Simulation summary

According to ωB97M-V//PBE0-D3(BJ), the gas-phase reaction TiBr4 → TiBr3 + Br (remark: not checked against measurements; unsure, as CCSD(T) disagrees) has a ΔHr(T = 298 K) of 271.9 kJ/mol.
According to PBEsol on r²SCAN+rVV10 geometries, a free-standing brookite TiO2(001) slab with 6 cation layers (top and bottom surfaces each with 2 HF added per 50 Å², Miller indices of the 9.2 × 5.4 × 5.1 Å cell) (remark: not checked against measurements) has a surface energy σ (mean of both faces, relative to the crystal and free HF at 0 K) of 0.02 J m⁻² and an E_ads per HF on the clean slab (negative if exothermic) of -1.583 eV.
According to DFT (PBEsol), Re incorporated on the In sublattice in InP (electrically neutral) (remark: from a small supercell, whose images affect the defect strongly) has an on-site IFC of Re (isotropic) of 22.1 eV/Å².
At the r²SCAN+rVV10 level, an antipolar Pbca HfO2 (201) slab in vacuum (5 cation layers) (clean slab, indexed to a 10.0 × 5.2 × 5.0 Å bulk cell) (remark: not checked against measurements; it may have no barrier to the lower form; only metastable) shows an interlayer separation Δz between cation planes 1 and 2 (plane 1 on the higher-vacuum-level side) of 1.366 Å, an interlayer separation Δz between cation planes 2 and 3 (plane 1 on the higher-vacuum-level side) of 2.013 Å, an interlayer separation Δz between cation planes 3 and 4 (plane 1 on the higher-vacuum-level side) of 1.726 Å and an interlayer separation Δz between cation planes 4 and 5 (plane 1 on the higher-vacuum-level side) of 1.677 Å.
According to DFT (r2SCAN), orthorhombic K4P3 (Cmcm, No. 63) (r2SCAN-optimized geometry with lattice parameters a < b < c) (remark: without dispersion, so weakly bound layers or chains may lie too far apart) has a specific Sharvin conductance, (111) plane of 0.161 ×10¹⁵ S/m².
According to PBE0-D3(BJ)//ωB97X-D3(BJ), the gas-phase dissociation SeH(OEt) → Se(OEt) + H (remark: not checked against measurements) has a bond dissociation energy (BDE) at 0 K of 2.87 eV.
According to transition-state theory on optB88-vdW//r²SCAN+rVV10, the reaction O-H* + SiH(NMe2)3 → O-Si(NMe2)3* + H2 (SiH(NMe2)3 = tris(dimethylamino)silane) on amorphous SiO2 film surface with an areal OH density of 4.1/nm² (surface cell area 1.45 nm², p = 10 Pa) (remark: r2SCAN+rVV10 missed its lab check on sticking probabilities; one patch of a glass that a learned potential made; the slab has a lower form; with estimated vibrations) has a log₁₀ of the net reaction rate per surface site (s⁻¹) at 150 °C, side reactions ignored of -4.8, a log₁₀ of the net reaction rate per surface site (s⁻¹) at 250 °C, side reactions ignored of -3.6, a log₁₀ of the net reaction rate per surface site (s⁻¹) at 350 °C, side reactions ignored of -3.6 and a log₁₀ of the net reaction rate per surface site (s⁻¹) at 450 °C, side reactions ignored of -3.5.
According to PBEsol on rescaled r²SCAN geometries, a free-standing wire, 0.59 nm across and running along [001], of tetragonal Mo2N (I41/amd, No. 141) (18 atoms per unit cell, composition Mo12N6, T = 300 K, transport along the wire axis) (remark: not checked against measurements; gapped, so only thermal carriers conduct and the value is very unsure) has a ballistic Landauer conductance of 0.172 G₀, a Sharvin conductance per unit area of 0.0497 ×10¹⁵ S/m², a specific ballistic conductance (G/A) divided by its bulk value of 0.0557 and a conductivity ratio σ/σ_bulk assuming equal, constant relaxation times of 0.0262.
At the ωB97M-V//ωB97X-D3(BJ) level, the gas-phase dissociative ionization e⁻ + Si(CH2tBu)(OMe)3 → Si(CH2tBu)(OMe)2 + OCH3⁺ (rearranged) + 2 e⁻ (remark: not checked against measurements) shows a thermochemical reaction threshold ΔE(0 K) of 12.46 eV.
At the HSE06 on r²SCAN geometries level, an O atom (bonded to 3 Ga at 1.85 to 1.94 Å) in Ga2O3 in the amorphous phase (quenched structure 3, no defects) (remark: such values missed their lab check; a learned potential made the glass) shows an oxygen-17 quadrupolar coupling C_Q of 4.96 MHz.
According to DFT (r2SCAN), a Ga atom (bonded to 4 O; 3.23 Å from the defect) at interstitial H (charge +1; as a hydroxyl; nearest metals In at 2.5 Å, Zn at 2.5 Å, In at 2.7 Å, In at 2.7 Å and Zn at 2.7 Å) in amorphous mixed oxide of indium, gallium and zinc in the atomic proportions 1:1:2 (remark: not checked against measurements; a learned potential made the glass; without the cell's charged background, about 0.2 eV higher per unit of positive charge; with the core hole its sign may differ) has a ΔEB(Ga 1s, initial state) with respect to the pristine-film Ga average of 0.08 eV and a change in the atom's initial-state Ga 1s binding energy on introducing the defect of 0.19 eV.
According to DFT (PBEsol), perovskite SrTiO3 with 1 La for Sr and 1 Al for Ti in 4 formula units (lowest arrangement found, stress-free, space group P1, pseudocubic axes a ≤ b ≤ c, single domain at 0 K and fixed strain) (remark: the same calculation in r2SCAN+rVV10 missed its lab check; functionals disagree on whether it's polar; the cell is polar, so this may be a frozen ferroelectric's response; omits the quantum motion that keeps real SrTiO3 non-polar) has a directionally averaged static relative permittivity εr of 121, a static dielectric constant along a of 105, a static κ along the b axis of 189 and a static permittivity parallel to the c axis of 68.8.
According to scalar-relativistic r²SCAN, an isolated pair of neutral S and La atoms (lowest electronic state found, positive if the La end is positive) has a dipole moment function μ(R) at R = 0.25 Å of 0.56 D, a dipole moment function μ(R) at R = 0.3 Å of 1.25 D, a dipole moment function μ(R) at R = 0.35 Å of -5.02 D, a dipole moment function μ(R) at R = 0.4 Å of -3.16 D, a dipole moment function μ(R) at R = 0.45 Å of -4.37 D and a dipole moment function μ(R) at R = 0.5 Å of -3.31 D.
At the r²SCAN-D4//ωB97X-D3(BJ) level, the gas-phase addition MoO2Cl2 + SiH2Cl2 → MoO(SiH2ClO)Cl3 (remark: not checked against measurements) shows a ΔHr(T = 298 K) of -26.2 kJ/mol.
At the rev-vdW-DF2 level, Ni(acac) adsorbed on Ni/Si-terminated NiSi(111) (acac: acetylacetonate) shows a Ni–O bond length in the adsorbate of 2.03 Å.
According to rev-vdW-DF2//r²SCAN+rVV10, the etch step (*Si)GeCl3 + HCl(g) → *SiH + GeCl4(g) (HCl breaking the last Ge-Si back bond; once the site has reacted with 2 Cl2; Ge in place of the reacting Si atom) on Si(100) 2×1 with both atoms of every dimer bearing one Cl (periodic surface cell, 1.18 nm² in area) (remark: not checked against measurements; includes the strain of a crowded layer) has an adsorption energy of the unreacted molecule (negative = exothermic) of -0.22 eV, a reaction energy from the separated reactants to the separated products of -2.02 eV, a final-state energy before desorption, relative to the separated reactants of -2.29 eV and a product desorption energy of 0.27 eV.
At the PBE0-D3(BJ)//ωB97X-D3(BJ) level, the reactant complex of the gas-phase abstraction MoH2Cp2 + O → MoHCp2 + OH (triplet spin state) (remark: not checked against measurements) shows an enthalpy relative to the separated reactants at 298 K of -125.6 kJ/mol.
According to r²SCAN-D4//ωB97X-D3(BJ), the gas-phase dissociation Hdmap → CH2NMe2 + CH3CHOH (parent molecule: 1-dimethylamino-2-propanol) (remark: not checked against measurements) has a bond dissociation energy (BDE) at 0 K of 3.00 eV.
At the hybrid DFT (HSE06) level, a vacancy of O in cubic Y2O3 (Ia-3) (charge +1, spin 1/2, about C1 symmetry, nucleus: Y with 5 O at 2.17 to 2.27 Å, 4.23 Å from the atom with the most spin) (remark: hardly checked against measurements for such a metal; the orbital term is left out, and may be large; the isotropic part lacks core polarization) shows an isotropic HFCC of ⁸⁹Y of -42.5 MHz and an axial component b of the ⁸⁹Y hyperfine tensor (where A∥ = a + 2b) of -5.32 MHz.
At the PBEsol (partly with r²SCAN force constants) + T-matrix and Boltzmann transport level, Au at an interstitial site in 3C-SiC (q = +1, no scattering by free electrons or holes) (remark: the same calculation in r2SCAN missed its lab check on dopants that give free carriers; the defect's scattering is probably a little low; from a small supercell, whose images affect the defect strongly) shows a defect concentration for a 10% reduction in lattice thermal conductivity at room temperature of 1.6e+18 cm⁻³ and a defect concentration for a 50% reduction in lattice thermal conductivity at room temperature of 2.4e+19 cm⁻³.
At the DD-PBE0 on r²SCAN+rVV10 geometries level, RP-structured Sr4Ti3O10 ((001) film at +1% biaxial strain, space group Fmm2) (remark: not checked against measurements) shows a theoretical electronic band gap of 3.49 eV.
According to r²SCAN ΔSCF on r²SCAN+rVV10 geometries, a C atom (in C2H6GaO; bonded to 2 H, C and Ga) of the adsorbed product of the step O-GaEt2* + H2O → O-GaEt(OH)* + C2H6 (earlier: GaEt3 binds at O-H and loses Et as C2H6) on am-InGaZnO4 with a surface OH concentration of 6.9 per nm² (adsorbed at an areal density of 0.86/nm²) (remark: not checked against measurements; one small patch, and a learned potential made the glass; the surface is metastable, as it has a lower form; the product may have lower forms) has a core-level C 1s binding-energy shift (relative to C bonded to 2 H, C and Ga in gaseous GaEt3) of -0.05 eV, an initial-state part of the C 1s shift (relative to C bonded to 2 H, C and Ga in gaseous GaEt3) of 0.74 eV and a final-state (screening) part of the C 1s shift (relative to C bonded to 2 H, C and Ga in gaseous GaEt3) of -0.79 eV.
At the ωB97M-V//ωB97X-D3(BJ) level, the gas-phase dissociation SeH(NEtMe)⁻ (in loosely held pieces) → SeH⁻ + NEtMe (remark: not checked against measurements) shows a ΔE_diss(0 K) of 0.37 eV.
According to r²SCAN+rVV10, the reaction PhCOOH → C7H5O2* + H* (by O-H scission, with the H going to the surface's N; PhCOOH = benzoic acid) on clean (100)-oriented TiN surface (1.16 nm² of surface per supercell) (remark: not checked against measurements) has a reaction energy from the separated reactants to the adsorbed products of -2.22 eV.
At the RPBE on r²SCAN geometries level, Ta incorporated on the Al sublattice in cubic RuAl (Pm-3m, No. 221) (remark: not checked against measurements) shows a solution energy of Ta relative to bulk Ta and bulk Al of -0.46 eV.
At the hybrid DFT (HSE06) level, Ga incorporated on the Hf sublattice in tetragonal HfSiO4 (I41/amd, No. 141) shows a shortest Ga–O bond length, q = +1 of 1.93 Å, an off-centre displacement of the Ga atom at charge +1 of 0.42 Å, a shortest Ga–O bond length, q = -1 of 2.04 Å, an off-centre displacement of the Ga atom at charge -1 of 0.01 Å, a shortest Ga–O bond length, q = -2 of 2.18 Å and an off-centre displacement of the Ga atom at charge -2 of 0.00 Å.
At the r²SCAN+rVV10 level, NaCl-type AlN with 8.33% Ca and 4.17% Ta substitution on the cation sublattice (relaxed lattice parameters and positions (zero stress), one Al42Ca4Ta2N48 SQS, no configurational averaging) shows an average effective coordination number of Al of 5.8, an average bond length of Al of 2.042 Å, an average effective coordination number of Ta of 5.9, an average bond length of Ta of 2.076 Å, an average effective coordination number of Ca of 5.9 and an average bond length of Ca of 2.231 Å.
At the DFT (r2SCAN) level, an In atom (neighbours O at 2.13, 2.14, 2.15, 2.16 and 2.18 Å; nearest metal Zn at 2.92 Å; 4.47 Å from the defect) at interstitial H (charge 0; as H on metal; nearest metals Zn at 1.8 Å, In at 2.0 Å, Zn at 2.8 Å, Zn at 2.9 Å and Zn at 3.0 Å) in amorphous oxide of In and Zn in the atomic ratio 1:5 (remark: a learned potential made the glass; the structure isn't a minimum in HSE06; this form is never the stable one in HSE06) shows a s-like net spin within the atom's PAW radius of -0.001 electrons, an on-site p spin magnetisation within the PAW radius of 0.000 electrons and a net spin of d character in the atom's projector augmented-wave sphere of 0.001 electrons.
At the transition-state theory on r²SCAN+rVV10 level, the reaction Hf(NMe2)4 → C8H23HfN4* + H* (by C-H scission; Hf(NMe2)4 = tetrakis(dimethylamido)hafnium) at a full inhibitor layer of pivalic acid (bound by tBuCOOH → C5H9O2* + ½ H2; 3.4 per nm²) on clean (111) surface of copper (surface cell area 1.48 nm², p = 10 Pa) (remark: not checked against measurements; the inhibitors move aside, over an unknown barrier; with estimated vibrations) shows an Arrhenius activation energy Ea with the adsorbed state as initial state, T = 250 °C of 1.53 eV, a log10(ν / s⁻¹) of the reaction out of the adsorbed state at 250 °C of 9.9, a log10 of the surface reaction rate constant relative to the adsorbed state, k in s⁻¹, T = 250 °C of -4.9 and a log10 of the reactive sticking coefficient at 250 °C of -19.1.
At the ωB97M-V/C-PCM//B3LYP-D4 level, the aqueous cleavage of the Ge-F bond of [GeF5-F]²⁻ by OH⁻ (dissociative route in 1 M etchant with 3 extra explicit solvent waters) (remark: this method missed its lab check; continuum solvation is poor at so high a charge; rough, as its top isn't a saddle) shows a ΔG‡ at 25 °C (maximum rise in G from the reactants or any prior minimum) of 156.3 kJ/mol and a log10 of the Eyring rate constant per bond (s⁻¹) at 25 °C and 1 M etchant of -14.6.
According to r²SCAN+rVV10, the short-circuited Rh/KNbO3/Rh heterostructure (tetragonal P4mm film, all layers (001)-oriented) (17 cation planes thick, ending in NbO2, fcc Rh strained to fit the film, abrupt single-domain model) (remark: not checked against measurements; sensitive to the k-mesh; carriers spilled into the film in r2SCAN+rVV10, so barriers and fields reflect a pinned band edge, not the interface) has a mid-film electric displacement of 27.6 μC cm⁻².
According to DFT (r2SCAN), Al-doped polar orthorhombic HfO2 (Pca2₁) with Al on 6.25% of cation sites and charge-compensating vacancies on 1.56% of O sites ((111) film, +1% biaxial strain, one Hf30Al2O63 SQS) (remark: not checked against measurements) has a mean static relative permittivity at constant strain of 24.0, an εzz^S (static, z along the film normal) of 24.8, a one third of the trace of the optical dielectric tensor of 4.60, a κ along the long axis a (static, fixed strain) of 19.6, a clamped static relative permittivity along b of 25.8 and a low-frequency dielectric constant along [001], the polar axis, at constant strain of 26.6.